Formula	Method	Remark	Highest zone-center phonon frequency [cm⁻¹]
cubic double perovskite Ba2YIrO6	r²SCAN	without LO-TO splitting	779